Calculated properties

Compound & Symmetry & Case & Theory & Remark & Result \\
\hline
monoclinic HfO2 & P21/c & interstitial Ir, charge +2, spin 1/2, about Ci symmetry, nucleus: O with 4 Hf at 2.19 to 2.28 Å, 2.64 Å from the atom with the most spin, mean of 2 alike & DD-PBE0 on HSE06 geometries & - & isotropic ¹⁷O HFCC -50.0 MHz; anisotropic ¹⁷O hyperfine coupling constant b (A∥ = a + 2b) -13.6 MHz; Voronoi spin population of the atom 0.089 electrons \\
Pd2Si (palladium silicide) & P-62m, hexagonal & vacancy-mediated silver diffusion, on Pd's site, paired with a vacancy of Pd & RPBE on r2SCAN geometries & the same calculation in r2SCAN missed its lab check & diffusion activation energy at constant vacancy concentration 1.09 eV \\